## GeSeTe (P1, No. 1)
r²SCAN+D3(BJ) results
average electron effective mass: 0.41 m_0

## Na3Mn2SbO6 (C2/m)
HSE06 results
remark: doubtful: two programs disagree under PBEsol
theoretical band gap Eg: 2.72 eV